First-principles data

- hexagonal ZrNiGa (space group #189): DFT (r2SCAN) width of the photon-energy interval showing hyperbolic behaviour 0.36 eV, CIELAB chroma 2, L* 80, a* 0.00, colour coordinate b* 2, minimum ħω_p over polarizations 0.91 eV
- monoclinic Ti3Nb2Mo (space group #12), spin-orbit: if heavy: DFT (r2SCAN) lowest principal value of ρ_e-ph at 300 K from r2SCAN with any correction for spin-orbit interaction 54.36 μΩ·cm, resistivity along the most resistive direction divided by that along the least resistive (r²SCAN, any spin-orbit correction included) 1.66, Ziman resistivity ρ_e-ph at T = 77 K (r²SCAN plus SOC correction, if any) 10.62 μΩ·cm, phonon-limited TCR at 300 K (r2SCAN, including any SOC correction) 0.363 % per K, electron Drude lifetime τ_D at T = 300 K from r2SCAN, with spin–orbit correction if any 4.8 fs, plasma energy ħω_p (r2SCAN) 3.79 eV
- Ti3Nb2B6 (space group Cmmm): DFT (r2SCAN) ρ_calc 5.77 g/cm3, decomposition energy ΔE_d (compound minus competing phases) 0 meV atom⁻¹, atomization energy per atom 6.77 eV/atom, density of states at the Fermi energy 0.30 per eV per atom
- Mn3NiP2 (space group Pmc21): DFT (r2SCAN) B_0 98 GPa
- rhombohedral K5Sn2 (space group #166): r²SCAN+rVV10 (remark: the magnetic order is undecided) net magnetization 0.1 Bohr magnetons per atom
- half-Heusler ZrIrAs (space group #216): Boltzmann equation in r²SCAN r2SCAN Boltzmann-transport lattice thermal conductivity anisotropy (highest/lowest direction) at 300 K 1.00, minimum over directions of the lattice thermal conductivity κ_l at 300 K from r2SCAN Boltzmann transport 12.48 W m⁻¹ K⁻¹, mode-averaged phonon linewidth normalized by frequency at 300 K with the r2SCAN meta-GGA 0.6 %, orientation-averaged phonon thermal conductivity at 300 K from r²SCAN Boltzmann transport calculations 12.48 W m⁻¹ K⁻¹
- (221) L12 Ni3Pt surface: DFT (r2SCAN) surface energy per unit area 2.1 J/m2
- (11-20) rhombohedral CdGa4P4S surface (space group #160): r²SCAN+rVV10 surface energy per unit area 0.9 J/m2
- monoclinic CuMnO2, gap: HSE06, wavelength: 589, thickness: 50: r²SCAN+U calculated Kane energy parameter of the lowest vertical band-to-band transition 0.25 eV
- trigonal BiAlTeO6 (space group #149): AMSET without the carriers' screening of phonons (r²SCAN's bands fitted to HSE06's, with spin-orbit coupling) electron mobility at 900 K (AMSET) 3 cm2/V·s, n-type PF_max at 900 K calculated with AMSET 2.4 μW/(cm K²), S (AMSET, n_e = 10¹⁹ cm⁻³, T = 900 K) -406 μV K⁻¹, peak n-type ZT at 900 K with an assumed lattice thermal conductivity 0.18, electron mobility μ_e at 900 K along the second-highest-mobility axis (AMSET) 2 cm2/V·s, polar optical phonon scattering rate of electrons in the pure crystal at 900 K 745.3 per ps
- Ba2MgO3 (space group C2/c): DFT (r2SCAN) formation energy from the elements -2.8 eV/atom
- tetragonal SrAg6Sn2 (space group #123): DFT (r2SCAN) G-modulus 22 GPa, E 58 GPa